First-principles data

## monoclinic ZnWS4 (C2/c, no. 15)
rVV10 results
average distance from the S site to its first coordination shell: 2.407 Å

## monoclinic C2HgN2S2 (P21/c, no. 14)
HSE06+D3 results
average distance from the S site to its first coordination shell: 1.658 Å

## CdZn3W4S16 (P2)
GGA-PBEsol results
average distance from the S site to its first coordination shell: 2.383 Å

## Mg2Nb2S7 (C2/m)
HSE results
average distance from the S site to its first coordination shell: 2.490 Å

## monoclinic PbCd3S4 (Cm, no. 8)
HSE results
average distance from the S site to its first coordination shell: 2.611 Å

## monoclinic MgWS4 (C2/c, no. 15)
r²SCAN+rVV10 results
average distance from the S site to its first coordination shell: 2.376 Å

## monoclinic FeNi2S4 (C2/m, no. 12)
r²SCAN results
remark: doubtful
average distance from the S site to its first coordination shell: 2.365 Å

## monoclinic CaLaAgS3 (P21/m, no. 11)
r²SCAN results
average distance from the S site to its first coordination shell: 2.807 Å

## LaS2 (C2/m)
r²SCAN results
average distance from the S site to its first coordination shell: 2.801 Å

## monoclinic ordered Sr0.5Ca0.5S2 (P2/c, no. 13)
HSE results
average distance from the S site to its first coordination shell: 2.110 Å

## Nb2S5 (C2/m)
r²SCAN results
average distance from the S site to its first coordination shell: 2.318 Å

## monoclinic Nb3VS10 (Pm, no. 6)
rVV10 results
average distance from the S site to its first coordination shell: 2.386 Å